Simulation summary

- aqueous Si–N bond cleavage in SiF<sub>3</sub>-NHSiH<sub>3</sub> (Si3N4 cluster model) by H2O with the assistance of H<sub>2</sub>SO<sub>4</sub>, associative mechanism, 3 additional explicit waters, preformed etchant complex at 1 mol/L: ωB97M-V/SMD//B3LYP-D4 (remark: this method missed its lab check) electronic energy of the first intermediate relative to the separated reactants (adduct) -29.7 kJ/mol, electronic energy of the second transition state relative to the separated reactants (H transfer) -22.4 kJ/mol, electronic energy of the second intermediate relative to the separated reactants (adduct) -70.6 kJ/mol, electronic energy of the third transition state relative to the separated reactants (Si-O forms and H transfer) -49.2 kJ/mol, electronic energy of the third intermediate relative to the separated reactants (adduct) -101.2 kJ/mol
- wurtzite GaN [P63mc], Cd on Ga's site next to a vacancy of Ga, net spin 3 μB at charge -1 and 2 μB at charge -2: DD-r2SCAN (remark: the spin is unsure; the pair isn't bound at some charges; such values missed their lab check) relaxation energy (charge -1, from the geometry of charge -2) 0.56 eV, Huang Rhys factor (charge -1, from the geometry of charge -2) 13, effective phonon energy (charge -1, along the -1/-2 configuration coordinate) 35 meV, relaxation energy (charge -2, from the geometry of charge -1) 0.62 eV, Huang Rhys factor (charge -2, from the geometry of charge -1) 14, effective phonon energy (charge -2, along the -1/-2 configuration coordinate) 37 meV
- sphalerite (ZnS), aluminum on the zinc site paired with the sulfur vacancy (Al<sub>Zn</sub>–V<sub>S</sub>), lowest-energy configuration for each charge state: DFT-HSE06 (remark: not checked against measurements) change in formation energy at a hydrostatic volume change of -1.5% (charge -1, Fermi level at the valence band top) -137 meV, change in formation energy at a hydrostatic volume change of +1.5% (charge -1, Fermi level at the valence band top) 113 meV, change in formation energy at -2% biaxial strain in the (001) plane in the most favourable orientation (charge -1, Fermi level at the valence band top) -455 meV, change in formation energy at +2% biaxial strain in the (001) plane in the most favourable orientation (charge -1, Fermi level at the valence band top) -68 meV, change in formation energy at -1% strain under uniaxial stress along [110] in the most favourable orientation (charge -1, Fermi level at the valence band top) -138 meV, change in formation energy at +1% strain under uniaxial stress along [110] in the most favourable orientation (charge -1, Fermi level at the valence band top) -47 meV
- hexagonal La<sub>2</sub>O<sub>3</sub>, antimony on the lanthanum site (Sb<sub>La</sub>), charge -1, spin 1/2, about Cs symmetry, nucleus: La with 7 O at 2.33 to 2.79 Å, 3.93 Å from the atom with the most spin: DFT-HSE06 (remark: this charge is never the stable one) net spin on the atom (in its Voronoi cell) 0.004 electrons, net p spin on the atom (in its PAW sphere) 0.001 electrons, net d spin on the atom (in its PAW sphere) 0.003 electrons, net f spin on the atom (in its PAW sphere) 0.001 electrons
- chlorinated α-Al2O3(0001), with 5.1 terminal Cl and 5.1 bridging OH per nm², band of the antisymmetric Al-O stretch of OH bonded to three Al (7 modes per cell), 1.4 nm² cell: r2SCAN+rVV10 mean length of the stretching bonds 1.842 Å, Cartesian force constant between the bond's two atoms (along the bond) 8.9 eV/Å²
- non-crystalline Ga-Zn oxide of metal composition Ga:Zn = 1:1, O atom (neighbours Ga at 1.83 Å (which has 4 O), Zn at 1.92 Å (4 O), Zn at 2.00 Å (3 O); 3.23 Å from the defect) at an O vacancy (charge 0; the missing O was bonded to 4 Zn; nearest metals Zn at 1.8 Å, Zn at 1.8 Å, Zn at 1.9 Å, Zn at 3.0 Å and Ga at 3.3 Å): r2SCAN with half a core hole (remark: such values missed their lab check; a learned potential made the glass) shift of the onset of the O K-edge absorption (relative to the same atom without the defect) -0.85 eV, shift of the centroid of the O K-edge absorption (relative to the same atom without the defect) -0.14 eV
- Ru [No. 194], potassium on a lattice site (K<sub>Ru</sub>): RPBE on r2SCAN geometries (remark: not checked against measurements) solution energy (against bulk K) 6.69 eV
- GeO<sub>2</sub> in the amorphous state, reaction Ge-O + HCl → Ge-Cl + H-O of one molecule with one Ge-O bond, on average for 3 bonds taken as representative: r2SCAN+rVV10 (remark: this method missed its lab check on reaction energies; a learned potential made the glass; at some sites the attacked bond doesn't fully break) reaction energy (from the free gas and the empty glass, negative if favourable) 0.39 eV
- heavily doped GaSb (F-43m) with 3.12% substitution of Ga by Pb ([Pb] = 5.5×10²⁰ cm⁻³), neutral dopants in a periodic supercell, lattice constants fixed at the undoped r2SCAN+rVV10 values, without SOC: TASK on r2SCAN geometries (remark: not checked against measurements; its carriers are neither clearly free nor bound) magnetic moment per dopant 0.42 μB, magnetic moment on Pb 0.05 μB, magnetic moment on Pb's neighbors 0.23 μB
- a shorted capacitor of tetragonal (P4mm) BaTiO3 (001) on SrO-ended SrRuO3(001) and under Al(001), 17 cation planes thick, ending in TiO2, cubic perovskite SrRuO3 and fcc Al strained to fit the film, abrupt single-domain model, polarized away from the top interface, planes counted from the interface that the polarization points away from: r2SCAN+rVV10 (remark: not checked against measurements; an electrode reconstructed) out-of-plane polar cation-anion offset in cation plane 13 0.15 Å, out-of-plane polar cation-anion offset in cation plane 14 0.14 Å, out-of-plane polar cation-anion offset in cation plane 15 0.15 Å, out-of-plane polar cation-anion offset in cation plane 16 0.15 Å, out-of-plane polar cation-anion offset in cation plane 17 0.11 Å
- ordered Hf<sub>0.5</sub>Zr<sub>0.5</sub>O<sub>2</sub> [No. 7], carbon on the oxygen site paired with titanium on the hafnium site (C<sub>O</sub>–Ti<sub>Hf</sub>), polar orthorhombic phase, Hf and Zr in alternate (001) planes, charge -1, spin 1/2, on the O site with 2 Hf and 1 Zr at a mean 2.11 Å, about C1 symmetry, nucleus: O with 1 Hf at 2.02 Å, 1 Ti at 2.09 Å and 1 Zr at 2.14 Å, 2.67 Å from the atom with the most spin: PBEsol on HSE06 geometries (remark: this charge is never the stable one) isotropic ¹⁷O hyperfine coupling a -7.84 MHz, axial ¹⁷O hyperfine coupling b (A∥ = a + 2b) -7.64 MHz, quadrupole coupling eQVzz/h of ¹⁷O 1.33 MHz, net spin on the atom (in its Voronoi cell) 0.049 electrons
- CH<sub>3</sub>C(CH<sub>2</sub>)<sub>2</sub>NH<sub>2</sub>* → CH<sub>3</sub>C(CH)(CH<sub>2</sub>)NH<sub>2</sub>* + H* on Pt(111): optB88-vdW//rev-vdW-DF2 (remark: the same calculation in rev-vdW-DF2 missed its lab check) activation barrier from the adsorbed reactant 1.37 eV
- beta-Ga<sub>2</sub>O<sub>3</sub> [No. 12], beryllium on the gallium site paired with iron on the gallium site (Be<sub>Ga</sub>–Fe<sub>Ga</sub>), charge 0, at a 6-fold site of Ga and a 4-fold site of Ga, C1 symmetry, local vibrational mode: the 2nd highest of 2: DFT-r2SCAN (remark: its lab check passed, but had no case like this; may lie within the host's longitudinal optical band) harmonic wavenumber 831 cm-1
- Si(100)-(2×1), with one Br on each dimer atom, one impact of a neutral 50 eV Ar atom, incident at 75° from the normal, on a line that passes 1.18 Å from Br 2.1 Å above the top and 0.66 Å from Br 2.1 Å above the top, slab at 0 K: r2SCAN molecular dynamics (remark: not checked against measurements; one trajectory, not a mean) number of the slab's bonds left broken 0.00
- ordered Mg<sub>0.75</sub>Cd<sub>0.25</sub>Te [No. 215], chromium on the magnesium site (Cr<sub>Mg</sub>), chemically ordered alloy, growth conditions giving the lowest formation energy, Δμ(Cr) = 0 eV, Δμ(Mg) = -1.25 eV with respect to elemental Cr and Mg: r2SCAN+rVV10 with HSE06 band edges (remark: not checked against measurements) formation energy with Fermi level at valence band top (charge +2) 0.20 eV, formation energy with Fermi level at valence band top (charge +1) 0.23 eV, formation energy with Fermi level at valence band top (charge 0) 0.96 eV, formation energy with Fermi level at valence band top (charge -1) 2.84 eV, formation energy with Fermi level in mid gap 0.96 eV
- interstitial H in amorphous In-Ga oxide (In:Ga = 3:1), 180-atom sample no. 8: HSE06 (relaxed in HSE06) + transition-state theory with r2SCAN prefactors (remark: a learned potential made the glass; the activation energy is too high, to judge by measurements) log10 of the defect's diffusivity in cm²/s (charge +1, at 100 °C) -20.3, log10 of the defect's diffusivity in cm²/s (charge +1, at 200 °C) -16.4, log10 of the defect's diffusivity in cm²/s (charge +1, at 300 °C) -13.8, log10 of the defect's diffusivity in cm²/s (charge +1, at 400 °C) -12.0